DFT results

[DFT-r2SCAN] TaIrBe [Pnma]: total magnetic moment per atom = 0.00 μB/atom